First-principles data

compound  symmetry  system  functional  μh (AMSET, 600 K, second-best axis) [cm² V⁻¹ s⁻¹]  Fröhlich scattering fraction for holes in the impurity-free crystal at 600 K [%]  hole POP scattering rate at 600 K (undoped crystal) [per ps]  AMSET carrier mobility at a p-type doping level of 10¹⁹ cm⁻³ and T = 600 K [cm² V⁻¹ s⁻¹]  electrical conductivity σ computed with AMSET for 10¹⁹ cm⁻³ hole doping at 600 K [S/cm]  maximum p-type power factor along the best axis at 600 K from AMSET [μW/(cm K²)]
AgMg2GaS4  I-42m  temperature: 600, carriers: holes, doping: 19  r²SCAN  1  93  468.8  1  1  5.3